First-principles data

Task: estimate the HSE06 on r2SCAN geometries result for an In atom (bonded to 5 O; 2.86 Å from the defect) at an O vacancy holding two H (charge +2; as one H on metal and a hydroxyl; the missing O was bonded to 2 Ga and 1 Zn; nearest metals Ga at 1.8 Å, Zn at 1.9 Å, Ga at 2.4 Å, In at 2.8 Å and Zn at 3.6 Å) in amorphous InGaZnO4 (cooled at 270 K/ps) (remark: such values missed their lab check, which had only other elements; a learned potential made the glass; includes a lasting rearrangement of the glass).
Answer: quadrupole coupling C_Q of ¹¹⁵In 234 MHz